## Mg(OH)F (Pnma)
DFT-r2SCAN results
magnetic moment per atom: 0.00 μ_B/atom

## orthorhombic SbSBr (antimony sulfobromide) (Pnma, No. 62)
r2SCAN+rVV10 results
magnetic moment per atom: 0.00 μ_B/atom

## CaCu6As4 (I4/mmm)
DFT-r2SCAN results
magnetic moment per atom: 0.00 μ_B/atom

## monoclinic Rh2BaSi9 (C2/c, No. 15)
DFT-r2SCAN results
magnetic moment per atom: 0.00 μ_B/atom

## cubic Co7Ti (Fm-3m, No. 225)
DFT-r2SCAN results
magnetic moment per atom: 1.32 μ_B/atom

## cubic CdPo (cadmium polonide) (F-43m, No. 216)
r2SCAN+rVV10 results
magnetic moment per atom: 0.00 μ_B/atom

## trigonal MnCaSe2 (P3m1, No. 156)
r2SCAN+rVV10 results
magnetic moment per atom: 0.00 μ_B/atom

## orthorhombic Pu2LaO6 (Immm, No. 71)
DFT-r2SCAN results
magnetic moment per atom: 0.00 μ_B/atom

## Sr2P2S6 (P21/c)
r2SCAN+rVV10 results
magnetic moment per atom: 0.00 μ_B/atom

## monoclinic In2Hg3Te6 (C2, No. 5)
r2SCAN+rVV10 results
magnetic moment per atom: 0.00 μ_B/atom

## cubic K3SbS4 (potassium thioantimonate) (I-43m, No. 217)
DFT-r2SCAN results
magnetic moment per atom: 0.00 μ_B/atom

## orthorhombic ordered HgTe0.75Se0.25 (Pmn21, No. 31)
r2SCAN+rVV10 results
magnetic moment per atom: 0.00 μ_B/atom

## lammerite-β (Cu3(AsO4)2) (P21/c)
r2SCAN+U results
magnetic moment per atom: 0.00 μ_B/atom

## trigonal GeSb4Se7 (P-3m1, No. 164)
vdW-DF-cx results
magnetic moment per atom: 0.00 μ_B/atom

## cubic CdSr3O4 (Pm-3m, No. 221)
DFT-r2SCAN results
magnetic moment per atom: 0.00 μ_B/atom

## monoclinic SnLi2S3 (C2/c, No. 15)
DFT-r2SCAN results
magnetic moment per atom: 0.00 μ_B/atom